Simulation summary

Compound; Theory; Remark; Phonon-limited resistivity at 295 K (along a) [μΩ cm]; Phonon-limited resistivity at 295 K (along c) [μΩ cm]; Phonon-limited resistivity at 295 K (from the conductivity's mean over directions) [μΩ cm]; Electron mean free path at 295 K, as ρλ over the phonon-limited resistivity [nm]
γ-zirconium monohydride; PBEsol + Boltzmann transport with electron-phonon scattering; the same calculation in r2SCAN missed its lab check; 33.8; 16.7; 25.2; 4.85